DFT results

orthorhombic Ti₃Fe₅RuSi₃ (Imm2, no. 44) by DFT (PBEsol) (remark: doubtful: the gap is so narrow that the bands may be inverted) -> electron effective mass m* 1.56 m_e